Computed values

Q: What does r²SCAN+D4 give for UOCl4 (I4/m, #87)?
A: The energy of formation is -2.12 eV/atom.

Q: What does r²SCAN+rVV10 give for K2GaNbS4 (I-42m, #121)?
A: The energy of formation is -1.14 eV/atom.

Q: What does DFT-r2SCAN give for Li2BeF4 (Pnma)?
A: The energy of formation is -3.30 eV/atom.
In experiments on Li2BeF4 (R-3), the formation enthalpy is -2274 kJ/mol (298 K).

Task: estimate the DFT-PBE result for RbSr(CO3)F (P-6m2, #187).
Answer: energy of formation -2.43 eV/atom

Task: estimate the DFT-r2SCAN result for Li2MgSiS4 (I-42m, #121).
Answer: energy of formation -1.33 eV/atom

Q: What does r²SCAN+rVV10 give for LiSn2Br5 (C2/c, #15)?
A: The energy of formation is -1.05 eV/atom.

Q: What does r²SCAN+rVV10 give for CaLa2GeCl4 (R-3m, #166)?
A: The energy of formation is -2.28 eV/atom.

Task: estimate the DFT-r2SCAN result for YNb3S6 (Cm).
Answer: energy of formation -1.65 eV/atom